Simulation summary

[DD-PBE0 on HSE06 geometries] ordered Hf₀.₅Zr₀.₅O₂ (Pc), titanium–fluorine defect pair (Ti_Hf–F_O), polar orthorhombic phase, Hf and Zr in alternate (001) planes, charge +2, spin 1/2, on the O site with 1 Hf and 2 Zr at a mean 2.11 Å, about C1 symmetry, nucleus: Zr with 7 O at 2.02 to 2.36 Å, 2.36 Å from the atom with the most spin (remark: hardly checked against measurements for such a metal; the isotropic part is numerically unsure by about 3 MHz; the isotropic part lacks core polarization): isotropic hyperfine parameter a for zirconium-91 = 3.03 MHz
[DD-PBE0 on HSE06 geometries] monoclinic zirconium(IV) oxide (P2₁/c), silicon–gallium defect pair (Si_Zr–Ga_Zr), charge 0, spin 1/2, about C1 symmetry, nucleus: Zr with 7 O at 2.06 to 2.22 Å, 2.22 Å from the atom with the most spin (remark: a lower, rearranged state exists; the isotropic part is numerically unsure by about 3 MHz; the isotropic part lacks core polarization): isotropic hyperfine parameter a for zirconium-91 = 11.2 MHz
[r2SCAN on HSE06 geometries] wurtzite aluminium nitride, hydrogen–zirconium defect pair (Hᵢ–Zr_Al), charge -1, spin 1/2, about Cs symmetry, nucleus: Zr with 1 H at 1.85 Å and 5 N at 2.09 to 2.81 Å, part of the defect and with the most spin (remark: hardly checked against measurements for such a metal; much of the isotropic part may be the PAW potential's error; the isotropic part is numerically unsure by about 3 MHz; the orbital term is left out, and may be large; the isotropic part lacks core polarization; in a test radical the isotropic part was over 25% off the all-electron value): isotropic hyperfine parameter a for zirconium-91 = 43.9 MHz
[HSE06] zirconium(IV) silicate (I4₁/amd), nitrogen–nitrogen defect pair (N_O–N_O), charge +1, spin 1/2, about C1 symmetry, nucleus: Zr with 6 O at 2.06 to 2.42 Å and 2 N at 2.16 to 2.25 Å, 2.16 Å from the atom with the most spin (remark: a lower, rearranged state exists; the isotropic part is numerically unsure by about 3 MHz; the isotropic part lacks core polarization): isotropic hyperfine parameter a for zirconium-91 = 8.65 MHz
[DD-PBE0 on HSE06 geometries] monoclinic hafnium(IV) oxide, zirconium–lutetium defect pair (Zr_Hf–Lu_Hf), charge 0, spin 1/2, about C1 symmetry, nucleus: Zr with 7 O at 2.01 to 2.27 Å, part of the defect, 3.8 Å from the atom with the most spin (remark: the isotropic part is numerically unsure by about 3 MHz; the isotropic part lacks core polarization): isotropic hyperfine parameter a for zirconium-91 = 0.38 MHz
[HSE06] alpha-Al2O3 (R-3c), C on O's site next to Zr on Al's site, charge 0, spin 1/2, about C1 symmetry, nucleus: Zr with 5 O at 2.00 to 2.18 Å and 1 C at 2.04 Å, part of the defect, 2.04 Å from the atom with the most spin (remark: the isotropic part is numerically unsure by about 3 MHz; the isotropic part lacks core polarization): isotropic hyperfine parameter a for zirconium-91 = -181 MHz
[PBEsol on HSE06 geometries] hexagonal La2O3 (P-3m1), F on O's site next to Zr on La's site, charge -1, spin 1/2, on the O site with 6 La at a mean 2.73 Å, about C1 symmetry, nucleus: Zr with 5 O at 2.05 to 2.20 Å, part of the defect, 4.22 Å from the atom with the most spin (remark: the cell is far too small for this state; the isotropic part is numerically unsure by about 3 MHz; the isotropic part lacks core polarization): isotropic hyperfine parameter a for zirconium-91 = 1.64 MHz